Calculated properties

With PBE0-D3(BJ)//ωB97X-D3(BJ), we obtain for gaseous B(SiH3)2 (name: bis(silyl)boron) (remark: not checked against measurements) a vertical IP of 7.61 eV, an adiabatic ionization energy (AIE) of 7.36 eV, a vertical electron affinity of 1.33 eV, an EA (adiabatic) of 1.71 eV and a vertical electron detachment energy of the anion of 1.94 eV.